Simulation summary

With GGA-PBEsol, we obtain for C migration along the hcp Ru (112̄2)[11̄00] symmetric tilt GB (remark: the same calculation in r2SCAN missed its lab check) a segregation energy, E_seg, with respect to the most stable bulk site in Ru (negative for attraction) of -0.98 eV.